amorphous phase of Ta₂O₅, reaction Ta-O + HCl → Ta-Cl + H-O of one molecule with one Ta-O bond, minimum from a search over such bonds | r²SCAN+rVV10 (remark: this method missed its lab check on reaction energies; a learned potential made the glass; the search is unsure in glasses with a metal; the attacked bond doesn't fully break) | reaction energy (from the free gas and the empty glass, negative if favourable): -1.11 eV
α-cristobalite SiO₂(101) surface with 4.9 single silanol groups per nm², band of the O-H stretch of weakly hydrogen-bonded OH bonded to Si (the higher in wavenumber of 2 such; 2 modes per cell) at the reacting site before the step O-H* + SiMe3(OMe) → O-SiMe2(OMe)* + CH4, slab model with a cell area of 1.6 nm² | r²SCAN+rVV10 (remark: such values missed their lab check in r2SCAN+rVV10) | harmonic wavenumber (intensity-weighted mean): 3773 cm-1 | harmonic wavenumber with D in place of H: 2748 cm-1
shorted metal-ferroelectric-metal structure of Pca2_1 HfO₂(001) with Ti-terminated TiN(111) as top and bottom electrodes, 8 cation planes thick, rock-salt TiN strained to fit the film, abrupt single-domain model, polarization counted from cubic fluorite, with 1 O added for each outermost cation at its top interface, polarized away from the top interface | PBEsol on r²SCAN+rVV10 geometries (remark: not checked against measurements) | out-of-plane electric field in the film (negative if it opposes the polarization): -1.3 MV/cm
In₂O₃ (amorphous), O atom (bonded to 3 In; 2.71 Å from the defect) at an O vacancy holding one H (charge -1; as H on metal; the missing O was bonded to 4 In; nearest metals In at 1.9 Å, In at 2.2 Å, In at 2.4 Å, In at 2.4 Å and In at 3.4 Å) | r²SCAN (remark: not checked against measurements; a learned potential made the glass; it may ionize in a larger cell; metals trap two of the electrons, and in HSE06 such forms are almost never as stable as charge +1; includes a lasting rearrangement of the glass; without the cell's charged background, about 0.2 eV higher per unit of positive charge; with the core hole its sign may differ) | initial-state O 1s binding-energy shift (relative to its element's mean in the defect-free film): -0.40 eV | initial-state O 1s binding-energy shift (relative to the same atom without the defect): 0.07 eV
near-interfacial V_O in an amorphous SiO₂/InGaZnO₄ bilayer, both layers amorphous, within non-crystalline SiO₂, 5.6 Å from interface no. 1 | HSE (remark: one site in one model; one charge is only metastable; includes a wider rearrangement of the stack; an unsure charge correction; this method missed its lab check) | transition level above valence band of amorphous InGaZnO4 (+2/+1): 4.80 eV | transition level above valence band of amorphous InGaZnO4 (+2/0): 4.22 eV
oxidative attack of Cl₂ on the Ga–P bond of the Ga(OH)₂(H₂O)–PH₂ cluster model of GaP in water, extra explicit H2O: 3, etchant: 1 mol/L, reaction type: multistep oxidation | PBE0-D3(BJ)/SMD//B3LYP-D4 (remark: this method missed its lab check; the change with temperature is unreliable; rough, as its top isn't a saddle; the metal has fewer neighbors than in many solids, so may react far more easily than its film; the metal may hold too few waters; ωB97M-V's barriers on metals are below measured ones) | log10 of the Eyring rate per bond in s⁻¹ (80 °C, 1 mol/L of etchant): 11.8
pristine (1-102) facet of α-Al₂O₃, etch step *OH + *OH → *O + H2O(g) (H2O forming from OH and a neighbouring OH; once the site has reacted with 2 HCl), lateral cell size: 1.22 nm² | RPBE//r²SCAN+rVV10 (remark: not checked against measurements; the initial surface may have a lower form) | reaction energy (to the separated products): 2.76 eV | reaction energy (to the adsorbed products, before desorption): 1.21 eV
Ti_4 on β-Si₃N₄(10-10) (4.5 NH₂ nm⁻² and 4.5 NH nm⁻²), putative global minimum, unreacted with the surface | HSE06+D3(BJ)//r²SCAN+rVV10 (remark: the same calculation in r2SCAN+rVV10 missed its lab check; rests on an intact structure that is metastable against reacting with the surface) | binding energy per atom against free atoms (positive if bound): 2.57 eV | energy to split into adsorbed clusters of 2 and 2 atoms: 2.68 eV
reaction Cu(hfac)2* → Cu(hfac)* + hfac* on Al/Cu-terminated θ-CuAl2(101), hfac: hexafluoroacetylacetonate | rev-vdW-DF2 (remark: this method missed its lab check; the program warned about an electronic state; it probably has a faster way to split; no saddle was found on the path; further bonds break past the saddle; the top lies below the separated reactants or products) | energy of the proposed path's top relative to the gas-phase reactant: -3.88 eV
molecule of O₂ occupying an interstice in an amorphous oxide of Ga and Zn in the atomic ratio 1:1 | DD-PBE0 (remark: a learned potential made the glass; not checked against measurements; it may sooner change its charge at most sites; a lower hop is often missed; one hop doesn't show how mobile it is) | standard deviation over sites beside voids of the lowest single-hop barrier (charge 0, O2 moves to another place): 0.54 eV
reconstructed bare m-HfO₂ (001) doped with S on O sites (11.4 nm⁻²), recoil ejection of S from the surface, PKA: S with 6 S–Hf bonds to the surface, depth from topmost atom: 1.84 Å, direction: outward normal, cell: 1.06 nm², temperature: 0 K | r²SCAN | mean length of its S-Hf bonds to the surface (before the kick): 2.89 Å | Bader charge of the kicked S (before the kick): -1.16 e | mean Bader charge of the Hf bonded to it (before the kick): 2.40 e
cassiterite (stannic oxide), N–In complex (N_O–In_Sn), charge +4, C1 symmetry, local vibrational mode: the 3rd highest of 4 | r²SCAN (remark: may lie within the host's longitudinal optical band) | share of the mode's kinetic energy (on an O 1.26 Å from the defect's N): 0.42 | share of the mode's kinetic energy (on an O 1.28 Å from the defect's N): 0.42 | share of the mode's kinetic energy (on the defect's N): 0.15
InP (indium(III) phosphide) (F-43m, No. 216), sulfur on the phosphorus sublattice at the In-core 30° Shockley partial dislocation, Burgers vector 1/6⟨112⟩, line along ⟨110⟩, glide plane (111), core structure: glide set, with its core atoms paired along the line, one defect per 16.7 Å of line | r²SCAN (remark: this method missed its lab check in Si; includes the potential of a charged line, which depends on the cell) | binding energy to the dislocation (positive if they attract, charge +1): 0.37 eV
the reaction CH3NH2* → CH2NH2* + H* on Pt(111) | harmonic transition-state theory on RPBE//rev-vdW-DF2 | log10 of the forward rate constant in s⁻¹ (200 °C): 0.1 | log10 of the forward rate constant in s⁻¹ (300 °C): 2.2 | log10 of the forward rate constant in s⁻¹ (400 °C): 3.7 | log10 of the backward rate constant in s⁻¹ (300 °C, per site at unit coverages): 3.3 | log10 of the reaction probability per collision from the gas (300 °C): -9.6
diamond cubic silicon (Fd-3m, No. 227), Ga–Au complex (Ga_Si–Au_Si), charge +1, spin 1/2, about Cs symmetry, nucleus: Si with 3 Si at 2.34 to 2.37 Å and 1 Ga at 2.39 Å, 6.12 Å from the atom with the most spin | HSE (remark: the isotropic part lacks core polarization) | isotropic ²⁹Si hyperfine coupling a: -14.1 MHz | axial ²⁹Si hyperfine coupling b (A∥ = a + 2b): -4.86 MHz
intermediate in the aqueous oxidation of the Si-Si bond of SiH(SiH3)(OH)-SiH3 (a cluster model of silicon) by H2O2 with HCl, 3 further explicit waters, etchant at 1 mol/L, its parts already together, multistep oxidation; at this point: adduct | ωB97M-V/SMD//B3LYP-D4 | Si-Si Wiberg bond order (bond to the leaving group): 0.97 | intrinsic atomic orbital charge on the central Si: 0.61 e | intrinsic atomic orbital charge on the leaving Si: 0.39 e